First-principles data

Mg$_2$Ir$_6$B in Fm-3m
functional: r²SCAN
formation energy: -0.3 eV per atom

Ag2CuGaS4 in I-4
functional: r²SCAN
formation energy: -0.3 eV per atom

Ti$_4$AuC$_2$ in Cmcm
functional: r²SCAN
formation energy: -0.7 eV per atom

Sc8P3Te3Se in R-3m
functional: r²SCAN
formation energy: -1.5 eV per atom